When Hf$_2$MnFe$_5$B$_2$ (P4/mbm) is calculated with r²SCAN, the shortest Fe–B distance is 2.14 Å, the shortest Hf–B distance is 2.46 Å and the shortest Mn–Fe distance is 2.53 Å.

We ran r²SCAN on CaAu$_3$Ga$_4$ (P4/mmm) and found that its shortest Au–Ga distance is 2.60 Å and its shortest Ca–Au distance is 3.29 Å.